Formula, Space group, System, Theory, Remark, Result
tetragonal CdHg₂SeTe₂, I-4m2, "Sb_Te center, 1 of 10 replaced", HISS, -, calculated widest band gap in the vicinity of the Fermi level 0.538 eV; calculated ε(lowest unoccupied) − ε(highest occupied) 0.000 eV
ZrIn2Al, I4/mmm, "(100) surface, 10.3 Å film", HSE, doubtful, DOS near E_F (about ±0.2 eV) 0.459 states/eV per atom
orthorhombic Ag₂S₂SeSn, Cmc2₁, -, r²SCAN, -, V/N 25.6 Å³/atom
Ir₃Rh, -, "slab cut parallel to the (111) plane, about 9 Å thick, with cobalt in place of the outermost rhodium", HSE, -, calculated bandgap energy 0.00 eV
tetragonal AgF₆PdRb₂, I4/mmm, "Rbᵢ⁰ center, pure-element reservoirs, 30-atom supercell", GGA-PBEsol, -, energy of formation 0.58 eV
tetragonal Mg₅STe₄, I-4m2, "(100) facet, thickness t = 9.0 Å", HSEsol, "doubtful: the cells may differ in a second way, such as a distortion that only some of them made, so their differences needn't come from the stated change", calculated bandgap energy 3.15 eV
cubic HfN₄U₃, Pm-3m, -, PBEsol+SOC, -, magnetization M 0.28 μ_B/atom
orthorhombic AuPdRhZr, Pmmm, -, r²SCAN, -, DOS near E_F (about ±0.4 eV) 0.330 states/eV per atom
rhombohedral Ga₂In₂S₃Se, R3m, "Oᵢ⁰ center, pure-element reservoirs, 32-atom supercell", SevenNet-l3i5+D3(BJ) (machine-learned potential), -, energy of formation -0.23 eV
orthorhombic N₄Ti₃Zr₅, Pmm2, "Hᵢ⁰ center, periodic cell with 36 atoms", r²SCAN, -, DOS near E_F (about ±0.4 eV) 0.468 states/eV per atom
hexagonal HfMo₂N₃, P6₃22, "(10-10) facet, thickness t = 13.0 Å", WC, -, DOS near E_F (about ±0.2 eV) 0.369 states/eV per atom
tetragonal Al₄MoTi, I-4m2, -, r²SCAN, -, DOS near E_F (about ±0.4 eV) 0.570 states/eV per atom
cubic CuPd₇, Fm-3m, "Zn_Cu center, 1 of 4 replaced", GGA-PBEsol, doubtful, DOS near E_F (about ±0.4 eV) 1.324 states/eV per atom
monoclinic Ga₂PSb, Cm, "(010) facet, thickness t = 10.2 Å", HSE, -, calculated bandgap energy 1.31 eV
LuCoO3 perovskite, Pnma, "(100) surface, 10.8 Å film", CHGNet 0.3.0 (machine-learned potential), -, surface energy σ 0.79 J m-2
Ni3Sb, I4/mmm, "(100) surface, 7.3 Å film", r²SCAN, -, nearest-neighbor distance averaged over all atoms 2.505 Å; distance between the top and bottom atomic planes of the slab 5.782 Å; minimum atomic pair distance r_min 2.466 Å
Sc3NbO, R-3m, -, PBEsol+DMFT, -, largest long-lived d-shell local moment in the paramagnetic state 0.423 μ_B; maximum equal-time d-shell moment 1.877 μ_B
tetragonal Ag₂Nb₃, I4/mmm, "(110) facet, thickness t = 4.7 Å", r2SCAN+D3(BJ), -, work function 4.34 eV
stannite Cu2CdGeSe4, I-42m, "Ru substituting for Cd, 1 in 4", r²SCAN, -, "lattice constant a 5.766 Å; lattice constant c 10.94 Å; doped-site bond distance d_avg, averaged over the 4 nearest neighbours 2.380 Å; volume change per atom -1.559 %"
Na2TlAs, P21/m, "neutral Na-on-Tl antisite, 32-atom cell, from the pure elements", r²SCAN, -, energy of formation -0.18 eV
monoclinic C₃Hf₅N₄Zr₂, Cm, "S_N center (site 3 of 4), 1 of 12 replaced", r²SCAN, -, DOS near E_F (about ±0.4 eV) 0.243 states/eV per atom
CuSb₂Yb, -, "slab cut parallel to the (100) plane, with a thickness of about 13 Å", GGA-PBEsol, -, lattice constant a 4.296 Å; b lattice parameter 9.415 Å; nearest-neighbor distance averaged over all atoms 2.762 Å; distance between the outermost atomic planes 11.19 Å
VTi3C3N, R3m, "(11-20) surface, 4.5 Å film", r²SCAN, -, DOS near E_F (about ±0.2 eV) 0.399 states/eV per atom
magnesium aluminate spinel, -, "Zn_Al center, 1 of 16 replaced", MGGAC, -, net spin magnetic moment per cell 1.017 μ_B; max. atomic spin moment m_s 0.155 μ_B
triclinic LiC₂HO₂, P-1, "(110) facet, thickness t = 8.9 Å", r²SCAN, -, conduction band minimum below the vacuum level 3.52 eV
tetragonal Rh₂TaZn, I4/mmm, -, BEEF-vdW, -, DOS near E_F (about ±0.4 eV) 0.345 states/eV per atom
rhombohedral CuGaLaPd, R3m, "(11-20) facet, thickness t = 6.5 Å", HSE12s, -, calculated bandgap energy 0.00 eV
monoclinic Sb₃Se₂Te₂, C2/m, "S_Te center, S doping level: 8.33%", HSE, "doubtful: the cells may differ in a second way, such as a distortion that only some of them made, so their differences needn't come from the stated change", DOS near E_F (about ±0.4 eV) 0.227 states/eV per atom
trigonal AlAsIn₅N₅, P3m1, "Vac_In⁰ center (site 4 of 5), periodic cell with 36 atoms", HISS, doubtful: a label or description may not fit the structure that was computed, net spin magnetic moment per cell 1 μ_B; max. atomic spin moment m_s 0.154 μ_B
tetragonal Co₅Mn, P4/mmm, "(101) facet, thickness t = 4.7 Å", GGA-PBEsol, -, DOS near E_F (about ±0.2 eV) 1.157 states/eV per atom; spin polarisation in the vicinity of the Fermi level -58.19 %; max. atomic spin moment m_s 3.331 μ_B
monoclinic CuGa₂InO₄, C2/m, "Vac_In⁰ center, pure-element reservoirs, 32-atom supercell", TM, doubtful: it includes the strain energy of another functional's geometry, energy of formation 0.57 eV
orthorhombic BaCaSn₂Zn₂, Imm2, -, optB88-vdW, doubtful: it includes the strain energy of another functional's geometry, excess enthalpy over a mechanical mixture of P63/mmc BaZnSn and P63/mmc CaZnSn 32.80 meV/atom